{"formula": "amorphous InGaZnO4", "case": "O atom (neighbours Ga at 1.86 Å (which has 4 O), Ga at 1.87 Å (4 O), Ga at 2.05 Å (5 O), Zn at 2.17 Å (4 O)), quenched sample no. 7, free of defects, convolved with a 1 eV broadening function, energies calibrated on the observed peak of ZnO", "xc": "r²SCAN with a full core hole", "remark": "such values missed their lab check; a learned potential made the glass", "oxygen K-edge photoabsorption onset (defined by σ reaching 0.25 Mb) [eV]": 533.11, "O K-edge absorption centroid position in the 528–548 eV window [eV]": 538.81, "E_peak of the O K-edge absorption (single peak) [eV]": 535.6}
{"formula": "amorphous 2:1:1 indium-gallium-zinc oxide", "case": "O atom (neighbours Zn at 1.98 Å (which has 4 O), In at 2.06 Å (5 O), In at 2.09 Å (6 O)), quenched sample no. 2, free of defects, convolved with a 1 eV broadening function, energies calibrated on the observed peak of ZnO", "xc": "r²SCAN with a full core hole", "remark": "such values missed their lab check; a learned potential made the glass", "oxygen K-edge photoabsorption onset (defined by σ reaching 0.25 Mb) [eV]": 531.39, "O K-edge absorption centroid position in the 528–548 eV window [eV]": 538.06, "position of the 1st of 3 absorption peaks at the O K edge [eV]": 534.9, "O K-edge photoabsorption peak location (no. 2 of 3) [eV]": 537.4, "energy of the 3rd of 3 peaks in the O K-edge XAS spectrum [eV]": 542.7}
{"formula": "amorphous 3:1:2 indium-gallium-zinc oxide", "case": "O atom (neighbours In at 2.10 Å (which has 5 O), In at 2.19 Å (5 O), In at 2.20 Å (6 O), In at 2.22 Å (6 O)), quenched sample no. 1, free of defects, convolved with a 1 eV broadening function, energies calibrated on the observed peak of ZnO", "xc": "r²SCAN with a full core hole", "remark": "such values missed their lab check; a learned potential made the glass", "oxygen K-edge photoabsorption onset (defined by σ reaching 0.25 Mb) [eV]": 531.64, "O K-edge absorption centroid position in the 528–548 eV window [eV]": 538.42, "position of the 1st of 3 absorption peaks at the O K edge [eV]": 533.4, "O K-edge photoabsorption peak location (no. 2 of 3) [eV]": 539.1, "energy of the 3rd of 3 peaks in the O K-edge XAS spectrum [eV]": 547.0}